Compound & Symmetry & Case & Functional & Remark & Result \\
\hline
NbTaN$_{2}$ & P3m1, trigonal & - & DFT-PBEsol & - & electronic DOS in a window of about ±0.4 eV centered on the Fermi energy 0.191 states/eV per atom \\
VNaS$_{2}$ & C2/m, monoclinic & biaxial ε$_{∥}$ = +1.5%, (001) plane & DFT-PBEsol & - & electronic DOS in a window of about ±0.4 eV centered on the Fermi energy 0.693 states/eV per atom; highest spin magnetic moment among all atomic sites 1.565 μB; strain energy E$_{s}$ 2.626 meV atom⁻¹; mean in-plane stress σ$_{∥}$ (positive = tensile) 1.584 GPa \\
Nb$_{3}$WSe$_{7}$Te & P3m1, trigonal & biaxial ε$_{∥}$ = -0.75%, (0001) plane & vdW-DF2 & doubtful & electronic DOS in a window of about ±0.4 eV centered on the Fermi energy 0.599 states/eV per atom \\
NbTiN$_{2}$ & P4/mmm, tetragonal & - & DFT-PBE & - & electronic DOS in a window of about ±0.4 eV centered on the Fermi energy 0.469 states/eV per atom \\
Al$_{10}$MoW & P312, trigonal & +3.38% shear, axes [11-20] and [1-100] & DFT-PBEsol & - & electronic DOS in a window of about ±0.4 eV centered on the Fermi energy 0.189 states/eV per atom; strain energy E$_{s}$ 5.358 meV atom⁻¹; shear stress 3.310 GPa \\
CrNbW$_{2}$N$_{4}$ & P3m1, trigonal & biaxial ε$_{∥}$ = -2%, (0001) plane & DFT-r2SCAN & - & electronic DOS in a window of about ±0.4 eV centered on the Fermi energy 0.434 states/eV per atom; mean in-plane stress σ$_{∥}$ (positive = tensile) -16.42 GPa \\
ZrWMo2Se2Te6 & Pm & at 4 GPa & rev-vdW-DF2 & - & electronic DOS in a window of about ±0.4 eV centered on the Fermi energy 0.435 states/eV per atom \\
ZrHfN & Pm, monoclinic & +1.5% biaxial (001) strain at constant perpendicular cell length & DFT-PBEsol & - & electronic DOS in a window of about ±0.4 eV centered on the Fermi energy 0.490 states/eV per atom; strain energy E$_{s}$ 9.420 meV atom⁻¹; mean in-plane stress σ$_{∥}$ (positive = tensile) 6.587 GPa \\